Formula; Space group; Case; Theory; Remark; Result
β-Si₃N₄; P6₃/m, #176; As substitutional on N (AsN), on N bonded to 3 Si at 1.74 Å on average, magnetization 1 μB per cell at charge -1 and 0 μB per cell at charge -2, not the lowest-energy form at charge -1; HISS + one-dimensional multiphonon theory with HSE06 coupling; "one charge is never the lowest (negative U); depends on where the coupling is taken; such values missed their lab check badly, and real capture can be far faster"; direct MPE electron capture cross section at 300 K (initial charge -1) 6.3e-20 cm²
bare Mo(110) surface; -; Si atom (bonded to 3 C and Cl) of intact adsorbed SiMe3Cl, at a coverage of 0.89/nm²; r2SCAN+rVV10; at best metastable, as a reacted form is lower; "shortest Si–C bond length 1.85 Å; largest bonded Si–C distance 1.86 Å; Si–Cl bond length 2.14 Å; vertical distance above the highest heavy atom of the adsorbate-free surface 4.0 Å"
orthorhombic (oIII, Pca2_1) ZrO₂ with 1.56% of its oxygen sites left vacant without charge compensation; -; film orientation: (111), biaxial strain: 0%, cell: Zr₃₂O₆₃; r2SCAN+rVV10; -; "mean Born charge of zirconium 5.34 e; mean Born charge of oxygen -2.71 e"
CNH₂* dissociation into NH₂* and C* on Ru(10-11); -; -; harmonic transition-state theory on r2SCAN+rVV10//rev-vdW-DF2; the same calculation in rev-vdW-DF2 missed its lab check on barriers; "base-10 logarithm of the forward reaction rate constant in s⁻¹ at 200 °C 1.6; base-10 logarithm of the forward reaction rate constant in s⁻¹ at 300 °C 3.7; base-10 logarithm of the forward reaction rate constant in s⁻¹ at 400 °C 5.2; log₁₀(k_−1/s⁻¹), reverse step, per site with θ = 1 for each reacting adsorbate, T = 300 °C -4.1"
gas-phase reaction HfCpCl3 + Si(OCH3)(OSiH3)3 → Hf(CH3O)Cl3 + Si(OSiH3)3(cyclo[CHCHCHCHCH]); -; "second reactant: a molecular model of a methoxy group; surface modeled: silica"; PBE0-D3(BJ)//ωB97X-D3(BJ); "not checked against measurements; another of the model's groups binds in the highest saddle, which may lie too low"; activation enthalpy ΔH‡ at 298 K for the singlet pathway from isolated reactants 149.4 kJ/mol
InGaZnO4; P2/m; Sn on Ga's site next to a vacancy of O, with its cations ordered, on the O site with 2 Ga + 2 Zn neighbours at a mean 1.99 Å, net spin 0 μB at charge +3 and 1 μB at charge +2, in a metastable form at charge +3; DD-r2SCAN; "one charge is never the lowest (negative U); the pair isn't bound at some charges; such values missed their lab check"; full width at half maximum of the emission band at 0 K for electron capture at charge +3 0.45 eV
c-In₂O₃; -; S substitutional on O (SO), charge +3, spin 1/2, about C1 symmetry, nucleus: O with 1 S at 1.59 Å and 2 In at 2.42 to 2.44 Å, 1.59 Å from the atom with the most spin; r2SCAN on HSE06 geometries; "this charge is never the stable one; in a test radical the isotropic part was over 25% off the all-electron value"; "¹⁷O Fermi contact term -28.0 MHz; ¹⁷O anisotropic hfi parameter (A∥ − a)/2 -35.7 MHz"
GaF₃(01-12) surface with one added formula unit of GaF₃; -; reaction Ga(acac)2* + F* + Hacac(g) → Ga(acac)3* + HF(g) at the added Ga atom (originally bonded to 6 F), cell area 2.01 nm²; RPBE//r2SCAN+rVV10; "not checked against measurements; a state may be metastable; crowded by its periodic images"; reaction energy for uptake of the ligand 2.20 eV
HfCl₂⁺ + OH + 2e⁻ channel in electron ionization of gas-phase HfCl₂(OH); -; -; ωB97M-V//ωB97X-D3(BJ); not checked against measurements; thermodynamic threshold energy at 0 K 13.21 eV
gas-phase ion-pair formation e⁻ + MoOCl(OiPr) → MoCl(OiPr)⁺ + O⁻ + e⁻; -; -; B2GP-PLYP-D3(BJ)//ωB97X-D3(BJ); not checked against measurements; thermodynamic threshold energy at 0 K 12.65 eV
Al on Hf's site in a stack of monoclinic HfO₂(010) between Pt(111) electrodes; -; monoclinic HfO₂ region, 3.1 Å away from the last atomic plane of the electrode at interface 1, bonded to 7×O, 9.4×10¹³ cm⁻²; r2SCAN; "one site in one model; the defect moves or rebonds away from this site; not checked against measurements"; defect formation energy, Fermi level at that of the electrode, fcc Al and hcp Hf references 2.12 eV
oxygen vacancy complexed with NH in the vicinity of the SiO₂/InGaZnO₄ interface (both amorphous, model 2); -; a-InGaZnO₄ side of interface 1, d = 1.2 Å; HSE06; "one site in one model; the defect moves or rebonds away from this site; a nearby site is lower; a lower structure may be missing; not checked against measurements"; "passivation reaction energy (exothermic negative), chemical potentials from N₂ and H₂ molecules, Fermi level at midgap of amorphous InGaZnO₄ 1.37 eV; E_pass for NH₃ passivation with H₂ evolution, negative if exothermic, EF = midgap of amorphous InGaZnO₄ 2.49 eV"
reaction Ti(N(CH3)2)2(Cp)* → Ti(N(CH3)2)(Cp)* + N(CH3)2* on Si-terminated C49-TiSi2(021) (axes a < c < b); -; -; harmonic transition-state theory on RPBE//rev-vdW-DF2; the saddle has no imaginary mode on a rigid slab; "base-10 logarithm of the forward reaction rate constant in s⁻¹ at 200 °C 12.3; base-10 logarithm of the forward reaction rate constant in s⁻¹ at 300 °C 12.3; base-10 logarithm of the forward reaction rate constant in s⁻¹ at 400 °C 12.4; log₁₀(k_−1/s⁻¹), reverse step, per site with θ = 1 for each reacting adsorbate, T = 300 °C 4.7"
diamond cubic Si; Fd-3m, #227; Ge at an interstitial site (Geᵢ), N↑ − N↓ equivalent to 1 μB at q = +1 and 0 μB at q = 0, higher-lying local minimum at q = 0; DD-r2SCAN; one charge is never the lowest (negative U); "generalized coordinate change ΔQ, charge states +1/0 6.92 amu^½ Å; largest atomic displacement between the +1 and 0 charge states 0.78 Å"
amorphous In-Ga-Zn oxide (In:Ga:Zn = 1:1:4); -; "O atom (bonded to 1 In and 3 Zn; 2.91 Å from the defect) at interstitial H (charge +1; as a hydroxyl; nearest metals Ga at 2.5 Å, Zn at 2.5 Å, Zn at 2.5 Å, Zn at 2.6 Å and Zn at 2.9 Å)"; HSE06 on r2SCAN geometries; "such values missed their lab check; a learned potential made the glass"; ¹⁷O quadrupolar coupling constant C_Q 1.58 MHz
surface reaction NH₂* → NH* + H* on the Si-terminated MnP-type RhSi(011) surface (axes b < a < c); -; -; r2SCAN+rVV10//rev-vdW-DF2; not checked against measurements; reaction energy at infinite separation of the adsorbed species 1.32 eV